DFT results

With RPBE, we obtain for diffusion of the interstitial C along the Σ11 (113)[1-10] symmetric tilt grain boundary in fluorite CoSi2 (remark: not checked against measurements) an Em along [1-10] of 0.99 eV and an Em along [33-2] of 2.13 eV.
Calculations on Zn migration by the interstitial mechanism in rhombohedral LaAlO3 [R-3c] (path: the lowest for long-range travel, charge +2) with r2SCAN (remark: not checked against measurements) yield a diffusion barrier of 1.13 eV.
Calculations on vacancy-mediated Re diffusion in tetragonal Ru2Al3 intermetallic [No. 139] (on Ru's site, paired with a vacancy of Ru) with RPBE on r2SCAN geometries (remark: not checked against measurements; activation energies built on it missed their lab check) yield a barrier to migration parallel to the (001) plane of 2.85 eV, an upper bound on the 3D migration barrier of 6.10 eV and a highest saddle-point energy for solute jumps, relative to the most stable solute–vacancy pair of 2.92 eV.
Calculations on Mn interstitial migration in cubic zirconium monocarbide [No. 225] with r2SCAN (remark: not checked against measurements) yield an activation energy for migration in three dimensions of 1.34 eV and a solution energy at the highest saddle point, relative to bulk Mn of 6.97 eV.